DFT results

Compound; Space group; Functional; Remark; Net moment [μB per atom]
rhombohedral Si2ClF7; #160; r2SCAN+D4; -; 0.00
tetragonal Gd5Ga3; #140; r²SCAN; -; 0.00
rhombohedral Pt2AgCd7; #166; r²SCAN; -; 0.00
tetragonal Tb2Pt2Sn; #127; GGA-PBE; 4f moments left out; 0.00
triclinic BaSiB2O6; #1; r²SCAN; -; 0.00
CuMgO2; Pmma; r²SCAN; -; 0.00
tetragonal GdSbO4; #88; r2SCAN+rVV10; -; 0.00
CaPb6Ti7O21; P4mm; r2SCAN+rVV10; -; 0.00
monoclinic CsCu3TiSe4; #11; r²SCAN; -; 0.00
KFeO2; P3121; r2SCAN+U; -; 0.00
orthorhombic KGa; #62; r²SCAN; -; 0.00
CuTaS3; Pnma; r²SCAN; -; 0.00